Computed values

When the (100) surface of YPdAs in Pnma (3.5 Å film) is calculated with HSE, the computed energy gap is 0.4 eV.